Computed values

Task: estimate the DD-r²SCAN result for the $\mathrm{C_{Si}}$-$\mathrm{F_{C}}$ associate in 4H-SiC (No. 186) (on the hexagonal site of Si and the quasi-cubic site of C, and after taking an electron on the hexagonal site of C and the hexagonal site of Si, net spin 1 μB at charge -2 and 0 μB at charge -3, in a metastable form at charge -3) (remark: one charge is never the lowest (negative U); such barriers missed their lab check, and real ones can be far lower).
Answer: classical capture barrier from the configuration-coordinate curves (electron capture at charge -2) 0.05 eV and Marcus capture barrier (electron capture at charge -2) 0.04 eV